DFT results

Compound	Space group	Method	Largest local magnetic moment (spin contribution) [μB]
RbK2Mn2O4	Cmcm	PBE+U	3.700
RbNa2Mn2F7	I4/mmm	PBE+U	4.650